| formula | symmetry | method | result |
|---|---|---|---|
| LaRuGa5 | P4/mmm | DFT (r2SCAN) | 5d-projected electron count per La site in the occupied bands 2.6; occupied La 5d band center relative to the Fermi level -2.55 eV; 4f-projected electron count per La site in the occupied bands 0.2; occupied La 4f band center relative to the Fermi level -1.49 eV; 4d-projected electron count per Ru site in the occupied bands 7.5; occupied Ru 4d band center relative to the Fermi level -2.21 eV |
| MgIn4Sn3 | Immm | DFT (r2SCAN) | ⟨V_Bader⟩(Mg) 7.1 Å^3; ⟨V_Bader⟩(In) 27.0 Å^3; ⟨V_Bader⟩(Sn) 32.0 Å^3 |
| DyH2Br | R-3m | r2SCAN+rVV10 | in-plane (ab) hole effective mass 0.18 m₀; m_h* (∥ c) 46 m₀ |
| TiTaV2O6 | P1 | r2SCAN+U | cell volume per atom 11.0 Å³/atom |
| Ca2Ni3Ge | R-3m | DFT (r2SCAN) | width of the photon-energy range with hyperbolic dispersion 0.00 eV; mean interband ε″ (800–2500 nm) 46 |
| NaTl2NpBr8 | P2/m | r2SCAN+rVV10 | density of states at the Fermi energy including spin-orbit interaction 0.46 per eV per atom |
| Ti6FeTe2 | P-62m | DFT (r2SCAN) | real relative permittivity (n² − k²) at 633 nm 2.2; ε_2 at 633 nm 23 |
| Sr2Pd4Zn3Al | P-4m2 | DFT (r2SCAN) | strontium 4d density of states at the Fermi energy per eV per strontium atom 0.47; palladium 4d density of states at the Fermi energy per eV per palladium atom 0.15; zinc 3d density of states at the Fermi energy per eV per zinc atom 0.007; aluminum 3p density of states at the Fermi energy per eV per aluminum atom 0.84 |
| Tl3WO3F3 | R3 | r2SCAN with spin–orbit coupling | valence-band spin-splitting energy 0.00 meV; conduction-band spin splitting 220 meV |
| NaAcO2 | I4_1/amd | hybrid DFT (HSE06) | calculated minimum direct band gap 3.57 eV; calculated SOC-corrected band gap 3.23 eV; calculated minimum direct band gap with spin-orbit coupling 3.23 eV |
| Ni2FeAl | I4/mmm | DFT (r2SCAN) | μ_0M 1.00 T; electron spin polarisation at ε_F -68 % |
| Hf3Rh2Al3 | P-62m | DFT (r2SCAN) | 5d-projected electron count per Hf site in the occupied bands 3.0; occupied Hf 5d band center relative to the Fermi level -2.69 eV; 4d-projected electron count per Rh site in the occupied bands 8.3; occupied Rh 4d band center relative to the Fermi level -3.31 eV; 3p-projected electron count per Al site in the occupied bands 2.3; occupied Al 3p band center relative to the Fermi level -2.89 eV |